{"formula": "P-6m2 NbN(10-10) on Cmcm Sr2Ta2O7(010)", "xc": "r2SCAN+rVV10 with HSE06 band edges", "remark": "this method failed a lab check: a barrier's change between two metals on one substrate", "n-type barrier height [eV]": 1.30, "p-type barrier height [eV]": 3.06}
{"formula": "4H-SiC/GeO2 interface", "xc": "r2SCAN with hybrid band edges", "remark": "a learned potential made the glass", "valence band offset (4H-SiC relative to GeO2) [eV]": 3.454}
{"formula": "P21/c La2SiO5(010) on Fm-3m Pd(111)", "xc": "r2SCAN+rVV10", "remark": "this method missed its lab check", "static relative permittivity of the film normal to the interface": 14.7}
{"formula": "Er5Ga3 on H-terminated diamond(110)", "xc": "r2SCAN meta-GGA", "interface energy [J/m²]": 0.32}
{"formula": "C40 NbGe2(10-10)/tetragonal Ga2AsP(100) [zincblende (110)] Schottky contact", "xc": "r2SCAN+rVV10 with HSE06 band edges", "remark": "this method failed a lab check: a barrier's change between two metals on one substrate", "n-type barrier height [eV]": 1.05, "p-type barrier height [eV]": 0.71}
{"formula": "Ca(111) in contact with KCl(001)", "xc": "r2SCAN+rVV10", "remark": "this method failed a lab check: a work of adhesion's change between two substrates", "work of separation (WoS) [J/m²]": 0.25, "W_adh (upper limit 2 × metal surface energy) [J/m²]": 0.25, "equilibrium contact angle [degrees]": 124}
{"formula": "P63/mmc Zn(0001) on Cmcm ScSi(111)", "xc": "r2SCAN+rVV10", "work of interfacial separation [J/m²]": 1.51, "d_min (film–substrate) [angstrom]": 2.41, "Φ(Zn) − Φ(ScSi) [eV]": 0.16}
{"formula": "Pt3Ga on SiGe(001)", "xc": "r2SCAN with HSE06 band edges", "remark": "this method failed its lab check", "n-type barrier height [eV]": 0.68, "p-type barrier height [eV]": 0.36}
{"formula": "hexagonal Re(0001)/orthorhombic AlInN2(010) [wurtzite (10-10)]", "xc": "r2SCAN+rVV10", "remark": "this method failed a lab check: work of separation", "work of interfacial separation [J/m²]": 2.69}
{"formula": "Be(0001) in contact with Ti-terminated PbTiO3(100)", "xc": "r2SCAN+rVV10", "remark": "this method failed its lab check", "work of separation (WoS) [J/m²]": 1.13, "W_adh (upper limit 2 × metal surface energy) [J/m²]": 1.13, "equilibrium contact angle [degrees]": 116}
{"formula": "monoclinic PrCuS2(001) covered by trigonal SrZn2As2(0001)", "xc": "r2SCAN+rVV10 with HSE06 band edges", "remark": "4f levels left out", "valence band offset (SrZn2As2 relative to PrCuS2) [eV]": 0.78, "conduction band offset (SrZn2As2 relative to PrCuS2) [eV]": -0.19}
{"formula": "W(110) in contact with Nb2O5(100)", "xc": "r2SCAN+rVV10 with HSE06 band edges", "n-type barrier height [eV]": 0.91}
{"formula": "monoclinic NbSb2(20-1)/monoclinic Ta2O5(100)", "xc": "r2SCAN+rVV10", "remark": "this method failed a lab check: work of separation", "work of interfacial separation [J/m²]": 0.51}
{"formula": "orthorhombic Cu2GeTe3(121)/hexagonal LaBr3(10-10)", "xc": "r2SCAN+rVV10", "remark": "this method failed a lab check: work of separation", "work of interfacial separation [J/m²]": 0.23}
{"formula": "rhombohedral BaGeF6(11-20) covered by cubic YN(100)", "xc": "r2SCAN+rVV10 with HSE06 band edges", "valence band offset (YN relative to BaGeF6) [eV]": 6.67, "conduction band offset (YN relative to BaGeF6) [eV]": -0.82}
{"formula": "orthorhombic Nb2C(201)/orthorhombic Ba3P4(010) Schottky contact", "xc": "r2SCAN+rVV10 with HSE06 band edges", "remark": "this method failed a lab check: a barrier's change between two metals on one substrate", "n-type barrier height [eV]": 0.13, "p-type barrier height [eV]": 0.94}
{"formula": "tetragonal Sr2TiO4(001)/cubic Th3P4(100)", "xc": "r2SCAN+rVV10", "work of interfacial separation [J/m²]": 1.24, "d_min (film–substrate) [angstrom]": 2.21, "interface dipole barrier [eV]": -2.14}
{"formula": "tetragonal WB(001)/cubic MgSe2(100)", "xc": "r2SCAN+rVV10", "d_min (film–substrate) [angstrom]": 2.09, "interface dipole barrier [eV]": -0.36}
{"formula": "monoclinic Ni3Sn4(20-1)/cubic Li3Sb(111)", "xc": "r2SCAN+rVV10", "remark": "this method failed a lab check: work of separation", "work of interfacial separation [J/m²]": 1.07}
{"formula": "AlAsSb (Sb fraction 0.0625)/InGaAs (In fraction 0.125) heterojunction on In0.125Ga0.875As(001)", "xc": "HSE06 + spin-orbit coupling", "conduction band offset (In0.125Ga0.875As relative to AlAs0.9375Sb0.0625) [eV]": -0.347, "valence band offset (AlAs0.9375Sb0.0625 relative to In0.125Ga0.875As) [eV]": -0.446, "theoretical band gap of AlAs0.9375Sb0.0625 [eV]": 1.844, "theoretical band gap of In0.125Ga0.875As [eV]": 1.051}
{"formula": "L21 Co2FeAl(110)/cubic Si(110) Schottky contact", "xc": "r2SCAN+rVV10 with HSE06 band edges", "remark": "this method failed a lab check: a barrier's change between two metals on one substrate", "n-type barrier height [eV]": 0.49, "p-type barrier height [eV]": 0.62}
{"formula": "tetragonal AgGaSe2(101)/cubic InP(110)", "xc": "r2SCAN+rVV10", "work of interfacial separation [J/m²]": 0.65, "d_min (film–substrate) [angstrom]": 2.40, "interface dipole barrier [eV]": 0.20}
{"formula": "monoclinic MoO2(010)/orthorhombic BeSiN2(100)", "xc": "r2SCAN+rVV10", "d_min (film–substrate) [angstrom]": 1.62, "interface dipole barrier [eV]": 0.36}
{"formula": "Y(0001) on YF3(010) (β-YF3 structure)", "xc": "r2SCAN+rVV10 with HSE06 band edges", "n-type barrier height [eV]": 2.62}